DFT results

HSE06 predicts that Al4HfGeSi2O14 [Cm] has a theoretical band gap of 5.87 eV. GW (G₀W₀@PBE) gives HfSSe [P3m1] a theoretical smallest direct gap of 2.556 eV. r²SCAN predicts that ZrHfGe2Si2 [C2] (on the lattice of ZrTiGe2Si2) has a density of states within about 0.2 eV of the Fermi level of 0.276 states/eV per atom. PBE predicts that CuSe [P6_3mc] has a density of states within about 0.2 eV of the Fermi level of 0.805 states/eV per atom, a mean Fermi velocity of 4.462 10⁵ m/s and an energy relative to the P63/mmc structure of 15.83 meV/atom. PET-OMat-S (machine-learned potential) gives Au2BrI [R3m] a formation energy of -0.02 eV/atom. PET-OMat-S (machine-learned potential) gives RuSi2 [Fm-3m] (remark: doubtful: the cell is unstable against strain in DFT) a shear modulus (Hill average) of 43.79 GPa, a Young's modulus (Hill average) of 120.9 GPa, an elastic constant C11 of 214.8 GPa, an elastic constant C12 of 145.2 GPa and an elastic constant C44 of 51.10 GPa. GLLB-SC gives Sr2CaMoO6 [Fm-3m] (pressurized to 8 GPa) (remark: doubtful) a hole mass (harmonic mean over directions) of 1.644 m_e. PBE predicts that rutile TiO2 [P42/mnm] (-0.75% biaxial strain in the (001) plane) has a hole mass (harmonic mean over directions) of 2.319 m_e, an energy relative to the unstrained cell of 1.263 meV/atom and a mean in-plane stress, positive in tension of -2.563 GPa. In experiments on unstrained TiO2 (anatase, I41/amd), the hole mass is 0.8 m_e (298 K). r²SCAN gives MgCd4ZnS6 [P3m1] (ε_biax = +2.4% in the (10-10) plane) a volume of 24.5 Å³/atom. r²SCAN gives Al4P3As [Amm2] (remark: without LO-TO splitting) a highest zone-center phonon of 431 cm-1. LDA predicts that PbWS2Se2 [P2/m] has a volume of 21.3 Å³/atom. PBEsol predicts that ilmenite-type SnMnO3 [R-3] (pressurized to 5 GPa) has a magnetic moment of 0.00 μB/atom. PBEsol predicts that a sheet of W2MoS5Se (uniaxial Δa/a0 = +0.5%, with a the shortest lattice vector) has a transverse strain in the plane of -0.102 %. PBE+U gives Tl6MnGe2F18 [P-3m1] a largest spin moment on one atom of 2.970 μB. HSEsol gives Sr2CrN3 [P-1] (at 12 GPa) a theoretical smallest direct gap of 1.890 eV. HSE06 predicts that ScInGa2O6 [R3] has a theoretical band gap of 4.51 eV. PBEsol predicts that VCoSi4 [R-3m] has a density of 4.504 g/cm³, a mean distance to the nearest neighbour of 2.313 Å, a lattice constant a of 3.590 Å, a lattice constant c of 22.02 Å and a mean distance from the V site to its 8 nearest neighbours of 2.553 Å. PBE gives HfNbO4 [I4_1/amd] (ε_biax = +0.75% in the (100) plane) a lattice constant c of 10.18 Å, a density of 8.619 g/cm³, a mean distance to the nearest neighbour of 2.184 Å, a shortest distance from Hf to its first shell of neighbours of 2.196 Å, a longest distance from Hf to its first shell of neighbours of 2.198 Å and a strain normal to the (100) plane of -0.418 %. r²SCAN+D3(BJ) gives SnGeSe4 [P-3m1] (+1% biaxial strain in the (0001) plane) a strain normal to the (0001) plane of -0.872 %. LAK predicts that Y2PtSnO6 [R-3] (fixed La2PtSnO6 cell) has a density of states within about 0.2 eV of the Fermi level of 0.662 states/eV per atom. optB88-vdW gives CdSn2GeO4 [Cm] (at 3 GPa) an electron effective mass of 0.91 m_e. PBEsol gives AgZn2GaO4 [P2/m] (pressurized to 6 GPa) an electron effective mass of 0.43 m_e. LDA predicts that In2MnGeTe5 [P3m1] (remark: doubtful: it includes the strain energy of another functional's geometry) has a formation energy of -0.07 eV/atom. PET-OMat-S (machine-learned potential) gives ScYN2 [C2/m] (remark: without LO-TO splitting) a highest zone-center phonon of 594 cm-1. PBE predicts that a sheet of FeCl3 has a largest spin moment on one atom of 3.761 μB. PBE predicts that Hg6Se5Te [P3m1] (on the lattice of Cd6Se5Te) has a shear modulus (Hill average) of 12.18 GPa, a Young's modulus (Hill average) of 33.61 GPa, an elastic constant C11 of 63.65 GPa, an elastic constant C12 of 41.96 GPa, an elastic constant C13 of 33.19 GPa and an elastic constant C33 of 75.11 GPa. PET-MAD-S 1.6 (machine-learned potential) predicts that AgAl [P-6m2] ((0001) biaxial strain, ε∥ = +2.4%, ε⊥ = 0) (remark: without LO-TO splitting) has a highest zone-center phonon of 219 cm-1. PBE+U predicts that Gd2Rh15Ga2C3 [R-3m] has a formation energy of -0.15 eV/atom. LDA gives TaGe [P6_3/mmc] (pressure: 4 GPa, input prototype: NiAs) a density of states within about 0.2 eV of the Fermi level of 0.466 states/eV per atom and a mean Fermi velocity of 5.631 10⁵ m/s. PBE gives ordered In0.25Ga0.5Al0.25Sb [Pm] a mean distance from the Sb site to its 4 nearest neighbours of 2.737 Å. SevenNet-0 (machine-learned potential) gives SrFeNO2 [P4/mmm] (ε_biax = -2% in the (001) plane) an energy relative to the unstrained cell of 5.999 meV/atom and a mean in-plane stress, positive in tension of -4.243 GPa. rev-vdW-DF2 gives K2WCl6 [Fm-3m] a density of states within about 0.2 eV of the Fermi level of 1.118 states/eV per atom.